Fr1 H1 O1 (space group Cmc21), O_i (q = 0) center, 36 atoms per supercell
functional: PBEsol
net magnetic moment of the simulation cell (spin only): 2 Bohr magnetons
maximum local spin moment: 1.148 Bohr magnetons

Ga1 N2 Zr3 (space group P63/mmc), As_N center, sublattice concentration 1/12
functional: r²SCAN+SOC
remark: doubtful: it includes the strain energy of another functional's geometry
substitution energy E_sub: 3.67 eV

Ge1 S3 Sc6 Te2 (space group C2)
functional: PET-OMat-S (machine-learned potential)
shear modulus (VRH average): 41.92 GPa
Hill-averaged Young's modulus: 106.0 GPa
highest Γ-point phonon frequency of the simulation cell: 301.7 1/cm
mixing energy relative to Sc6GeS5 and Sc6GeTe5 in the C2/m structure: 59.64 meV atom⁻¹
Poisson's ratio (Voigt–Reuss–Hill average): 0.264
speed of sound (longitudinal, polycrystalline): 5.354 km s⁻¹

Al1 Ca4 Ga2 (space group R-3m), Vac_Ca (q = 0) center (11-fold site), 28-atom host supercell, chemical potentials taken from the elemental phases
functional: PBEsol
E_f: 1.38 eV